Computed values

Ta2Al(101) [I4/mcm], slab thickness = 17.8 Å by DFT (LDA) (remark: doubtful: it includes the strain energy of another functional's geometry) → surface energy 2.60 J/m2
Cr2WMoN4 [P-6m2], (11-20) surface, 4.2 Å film by DFT-HSE06 (remark: doubtful: it includes the strain energy of another functional's geometry) → surface energy 3.00 J/m2